With CCSD(T)//PBE0-D3(BJ), we obtain for the gas-phase reaction InHEt2 → InEt2 + H (remark: not checked against measurements) a DH_298 (bond dissociation enthalpy) of 294.7 kJ mol⁻¹.
Calculations on the gas-phase reaction YCl2(OSiMe3) → YCl2 + OSiMe3 with r²SCAN-D4//PBE0-D3(BJ) (remark: not checked against measurements) yield a DH_298 (bond dissociation enthalpy) of 542.0 kJ mol⁻¹.
Calculations on the gas-phase reaction ZrCl3(NH2) → ZrCl3 + NH2 with r²SCAN-D4//PBE0-D3(BJ) (remark: not checked against measurements) yield a DH_298 (bond dissociation enthalpy) of 403.1 kJ mol⁻¹.
With r²SCAN-D4//PBE0-D3(BJ), we obtain for the gas-phase reaction Pb(OH)2 → Pb(OH) + OH (remark: not checked against measurements) a DH_298 (bond dissociation enthalpy) of 326.4 kJ mol⁻¹.
With PBE0-D3(BJ), we obtain for the gas-phase reaction GaMe2(OMe) → GaMe2 + OMe (remark: not checked against measurements) a DH_298 (bond dissociation enthalpy) of 376.0 kJ mol⁻¹ and a reaction entropy at 298 K and 1 bar of 164 J/(mol K).
With CCSD(T)//PBE0-D3(BJ), we obtain for the gas-phase reaction WCl5(NCMe) → WCl5 + MeCN (NCMe: acetonitrile) (remark: spin-orbit coupling is treated only roughly) a DH_298 (bond dissociation enthalpy) of 74.2 kJ mol⁻¹.
Calculations on the gas-phase reaction TaOCl3 → TaOCl2 + Cl with r²SCAN-D4//PBE0-D3(BJ) yield a DH_298 (bond dissociation enthalpy) of 477.0 kJ mol⁻¹.
With ωB97M(2)//PBE0-D3(BJ), we obtain for the gas-phase reaction TaCl4(NEt2) → TaCl4 + NEt2 (remark: not checked against measurements) a DH_298 (bond dissociation enthalpy) of 324.5 kJ mol⁻¹.
With r²SCAN-D4//PBE0-D3(BJ), we obtain for the gas-phase reaction SiCl2(OiPr)2 → SiCl2(OiPr) + OiPr (remark: not checked against measurements) a DH_298 (bond dissociation enthalpy) of 473.2 kJ mol⁻¹.
Calculations on the gas-phase reaction ZrF4(OMe2) → ZrF4 + Me2O with ωB97M-V//PBE0-D3(BJ) (remark: not checked against measurements) yield a DH_298 (bond dissociation enthalpy) of 83.4 kJ mol⁻¹, a free energy change ΔG for the reaction at 298 K, 1 bar of 42 kJ mol⁻¹, a free energy change ΔG for the reaction at 500 K, 1 bar of 11 kJ mol⁻¹ and a free energy change ΔG for the reaction at 700 K, 1 bar of -18 kJ mol⁻¹.
With PBE0-D3(BJ), we obtain for the gas-phase reaction InF3(OMe2) → InF3 + Me2O (remark: this method missed its lab check) a DH_298 (bond dissociation enthalpy) of 106.4 kJ mol⁻¹ and a reaction entropy at 298 K and 1 bar of 136 J/(mol K).
With r²SCAN-D4//PBE0-D3(BJ), we obtain for the gas-phase reaction SnH2(thf) → SnH2 + THF (thf: tetrahydrofuran) (remark: not checked against measurements) a DH_298 (bond dissociation enthalpy) of 74.5 kJ mol⁻¹.